DFT results

gaseous SnMe(OH)3, name: trihydroxo(methyl)tin by ωB97M-V//ωB97X-D3(BJ) => Sn 5p share of the extra electron's orbital in the relaxed anion 32 %, O 2p share of the extra electron's orbital in the relaxed anion 24 %, Sn 5s share of the extra electron's orbital in the relaxed anion 24 %, C 2p share of the extra electron's orbital in the relaxed anion 5 %, share of the extra electron's orbital in the relaxed anion that lies outside the free atoms' occupied shells 7 %, root-mean-square radius of the extra electron's orbital in the relaxed anion 2.1 Å
gaseous SnMe(NH2)2, name: diamido(methyl)tin by ωB97M-V//ωB97X-D3(BJ) => Sn 5p share of the extra electron's orbital in the relaxed anion 47 %, Sn 5s share of the extra electron's orbital in the relaxed anion 25 %, C 2p share of the extra electron's orbital in the relaxed anion 9 %, N 2p share of the extra electron's orbital in the relaxed anion 8 %, H 1s share of the extra electron's orbital in the relaxed anion 6 %, root-mean-square radius of the extra electron's orbital in the relaxed anion 2.0 Å
gaseous SnMe(OMe)2, name: dimethoxo(methyl)tin by ωB97M-V//ωB97X-D3(BJ) => Sn 5p share of the extra electron's orbital in the relaxed anion 39 %, Sn 5s share of the extra electron's orbital in the relaxed anion 24 %, C 2p share of the extra electron's orbital in the relaxed anion 17 %, O 2p share of the extra electron's orbital in the relaxed anion 12 %, root-mean-square radius of the extra electron's orbital in the relaxed anion 2.0 Å
gaseous SnH3(NHtBu), name: (tert-butylamido)trihydridotin by ωB97M-V//ωB97X-D3(BJ) (remark: the ion is at best metastable) => Sn 5p share of the extra electron's orbital in the relaxed anion 39 %, N 2p share of the extra electron's orbital in the relaxed anion 20 %, Sn 5s share of the extra electron's orbital in the relaxed anion 16 %, H 1s share of the extra electron's orbital in the relaxed anion 16 %, share of the extra electron's orbital in the relaxed anion that lies outside the free atoms' occupied shells 5 %, root-mean-square radius of the extra electron's orbital in the relaxed anion 2.3 Å
gaseous SnMe3(OiPr), name: isopropoxotrimethyltin by ωB97M-V//ωB97X-D3(BJ) (remark: the ion is at best metastable) => Sn 5p share of the extra electron's orbital in the relaxed anion 39 %, Sn 5s share of the extra electron's orbital in the relaxed anion 19 %, C 2p share of the extra electron's orbital in the relaxed anion 14 %, O 2p share of the extra electron's orbital in the relaxed anion 12 %, H 1s share of the extra electron's orbital in the relaxed anion 6 %, C 2s share of the extra electron's orbital in the relaxed anion 4 %
gaseous SnMeI, name: iodo(methyl)tin by ωB97M-V//ωB97X-D3(BJ) => Sn 5p share of the extra electron's orbital in the relaxed anion 91 %, I 5p share of the extra electron's orbital in the relaxed anion 6 %, root-mean-square radius of the extra electron's orbital in the relaxed anion 2.2 Å
gaseous SnMe(OH)2, name: dihydroxo(methyl)tin by ωB97M-V//ωB97X-D3(BJ) => Sn 5p share of the extra electron's orbital in the relaxed anion 38 %, Sn 5s share of the extra electron's orbital in the relaxed anion 25 %, C 2p share of the extra electron's orbital in the relaxed anion 15 %, O 2p share of the extra electron's orbital in the relaxed anion 11 %, H 1s share of the extra electron's orbital in the relaxed anion 4 %, root-mean-square radius of the extra electron's orbital in the relaxed anion 2.0 Å
gaseous SnMe(OMe), name: methoxo(methyl)tin by ωB97M-V//ωB97X-D3(BJ) => Sn 5p share of the extra electron's orbital in the relaxed anion 92 %, root-mean-square radius of the extra electron's orbital in the relaxed anion 2.2 Å
gaseous SnCl(OEt), name: chloro(ethoxo)tin by ωB97M-V//ωB97X-D3(BJ) => Sn 5p share of the extra electron's orbital in the relaxed anion 88 %, O 2p share of the extra electron's orbital in the relaxed anion 5 %, Cl 3p share of the extra electron's orbital in the relaxed anion 4 %, root-mean-square radius of the extra electron's orbital in the relaxed anion 2.1 Å
gaseous SnMeBr, name: bromo(methyl)tin by ωB97M-V//ωB97X-D3(BJ) => Sn 5p share of the extra electron's orbital in the relaxed anion 92 %, Br 4p share of the extra electron's orbital in the relaxed anion 5 %, root-mean-square radius of the extra electron's orbital in the relaxed anion 2.1 Å
gaseous Sn(NEtMe)4, name: tetrakis(ethylmethylamido)tin by ωB97M-V//ωB97X-D3(BJ) => Sn 5p share of the extra electron's orbital in the relaxed anion 30 %, N 2p share of the extra electron's orbital in the relaxed anion 30 %, Sn 5s share of the extra electron's orbital in the relaxed anion 20 %, N 2s share of the extra electron's orbital in the relaxed anion 6 %, C 2p share of the extra electron's orbital in the relaxed anion 5 %, H 1s share of the extra electron's orbital in the relaxed anion 5 %
gaseous SnMe3(CF3), name: trimethyl(trifluoromethyl)tin by ωB97M-V//ωB97X-D3(BJ) (remark: the ion is at best metastable) => Sn 5p share of the extra electron's orbital in the relaxed anion 37 %, C 2p share of the extra electron's orbital in the relaxed anion 19 %, Sn 5s share of the extra electron's orbital in the relaxed anion 18 %, C 2s share of the extra electron's orbital in the relaxed anion 12 %, share of the extra electron's orbital in the relaxed anion that lies outside the free atoms' occupied shells 6 %, root-mean-square radius of the extra electron's orbital in the relaxed anion 2.2 Å